Simulation summary

Si5C in P3m1 (at 2 GPa) was studied in MEAM (force field), where its volume equals 17 Å³ per atom.